Q: What does r2SCAN+rVV10 give for ordered W0.75Mo0.25Se1.5S0.5 [P3m1, no. 156]?
A: The bulk modulus is 54 GPa.